DFT results

formula	space group	case	theory	result
BaSrCl₄	P4/mmm	(101)-oriented surface, thickness t = 16.3 Å	PBEsol+D3	E_surf 0.3 J/m²
CsRb₃H₄	Pm-3m	-	PBE+D3	ε∞ (isotropic average) 2.895
MgZnCl₄	C2/m	2D slab, thickness of 4 layers	LDA	ionization potential (IP) 8.0 eV
rock-salt lanthanum antimonide	-	substitutional barium on the lanthanum site, 1 of 16 replaced	MACE-MPA-0 (machine-learned potential)	ΔE_sub 1.1 eV
Ti₂MoSi₆	C222	(001)-oriented surface, thickness t = 13.0 Å	PBEsol	electronic density of states near the Fermi level (within about 0.2 eV) 0.610 states/eV per atom
WNbVMoO10	Pmm2	-	HSE06	calculated electronic band gap 0.0 eV
indium monotelluride	I4/mcm	neutral indium-on-tellurium antisite defect, 32-atom host supercell	PBEsol	calculated energy gap between occupied and unoccupied states 0.000 eV
Al3In3P4As2	Cm	-	PET-MAD-S 1.6+D3(BJ) (machine-learned potential)	bulk modulus B 70 GPa